Simulation summary

| crystal | space group | system | method | remark | enthalpy of formation [eV atom⁻¹] |
|---|---|---|---|---|---|
| SnSSe | P3m1 | P3m1 order with 40% unlike pairs | rev-vdW-DF2 | - | -0.4 |
| CoTl3 | P42/mnm | - | MS2 | doubtful: it includes the strain energy of another functional's geometry | 0.2 |
| gold(III) sulfide (Au2S3) | Fdd2 | - | GGA-PBE | doubtful | 0.1 |
| ScLuF6 | P-3m1 | - | r²SCAN | doubtful: it includes the strain energy of another functional's geometry | -4.2 |
| B2NAs | R3m | - | DFT-LDA | doubtful: it includes the strain energy of another functional's geometry | 0.0 |
| Cd2SeTe | P3m1 | - | GGA-PBE | - | -0.5 |
| Ta5TiC2N4 | Cm | - | r²SCAN | doubtful: it includes the strain energy of another functional's geometry | -1.1 |
| In6P5As | Cm | - | GGA-PBE | - | -0.1 |
| Ga8Ca3 | Immm | - | PET-OMat-S (machine-learned potential) | - | -0.4 |
| Ga2W3Hf3 | R32 | - | RPBE | doubtful: it includes the strain energy of another functional's geometry | 0.0 |
| Mo4Se5Te3 | P3m1 | - | PBE+D3(BJ) | - | -0.5 |
| MoWSe6 | P4/mmm | - | GGA-PBE | - | 0.2 |
| SrNi2Ag3 | P6/mmm | - | DFT-LDA | doubtful: it includes the strain energy of another functional's geometry | 0.1 |
| CrTaC2 | R-3m | - | SevenNet-0 (machine-learned potential) | - | -0.2 |
| Cr9LaGe4 | I4/mcm | - | GGA-PBE | - | -0.1 |
| K4Sb3Br3 | Cm | - | revPBE+D3(BJ) | doubtful: it includes the strain energy of another functional's geometry | -1.0 |
| CdHgSSe | Pmm2 | - | r²SCAN | - | -0.5 |
| Cu2NiCo2 | R3m | - | LAK | doubtful: it includes the strain energy of another functional's geometry | 0.1 |
| CuMgO2 | P-6m2 | - | r²SCAN+D4 | - | -1.8 |
| SnHfPb2O6 | Amm2 | - | MACE-MPA-0+D3(BJ) (machine-learned potential) | - | -2.2 |
| V6SiAs | Pm-3 | - | GGA-PBE | - | -0.5 |
| Bi2In2ScAs | P-6m2 | - | PBE+D3(BJ) | - | -0.1 |
| GeHf2N4 | Pm | - | GGA-PBEsol | - | -1.1 |
| In3PSb2 | I-4m2 | - | SevenNet-0 (machine-learned potential) | - | -0.1 |